Calculated properties

Formula	System	Functional	Remark	Standard ΔG at 25 °C [kJ/mol]
aqueous conversion of [Ce(C2H3O2)2(OH)(H2O)3] (square antiprismatic, doublet, ligand bound by 4 carboxyl O) to [Ce(C2H3O2)2(OH)(H2O)4] (capped square antiprismatic, doublet, ligand bound by 4 carboxyl O)	balanced by liquid water; ligand, in any protonation state: acetate	ωB97M-V/SMD//B3LYP-D4 with 12 explicit outer waters and a learned potential's vibrations	not checked against measurements; unsure by about 10 kJ/mol	1.0
the aqueous conversion of [Ge(H3SiO4)2(OH)3]⁻ (trigonal bipyramidal, singlet, ligand bound by 2 O, protonated at O ×6) to [GeO(H3SiO4)2(OH)]⁻ (tetrahedral, singlet, ligand bound by 2 O, protonated at O ×6)	balanced by liquid water; ligand, in any protonation state: silicate	LC-ωPBE-D3(BJ)/SMD//B3LYP-D4 with no outer waters	not checked against measurements	6.9
aqueous conversion of [Zr(HPO4)2(OH)(H2O)2]⁻ (pentagonal bipyramidal, singlet, ligand bound by 4 phosphoryl O, protonated at phosphoryl O ×2) to [Zr(HPO4)2(OH)(H2O)3]⁻ (pentagonal bipyramidal, singlet, ligand bound by 3 phosphoryl O, protonated at phosphoryl O ×2)	balanced by liquid water; ligand, in any protonation state: phosphate	LC-ωPBE-D3(BJ)/SMD//B3LYP-D4 with no outer waters	not checked against measurements	6.8
aqueous conversion of [Mn(H3SiO4)2(H2O)4] (octahedral, sextet, ligand bound by 2 O, protonated at O ×6) to [Mn(H3SiO4)2(H2O)3] (trigonal bipyramidal, sextet, ligand bound by 2 O, protonated at O ×6)	balanced by liquid water; ligand, in any protonation state: silicate	PBE0-D3(BJ)/SMD//B3LYP-D4 with no outer waters	not checked against measurements	-1.8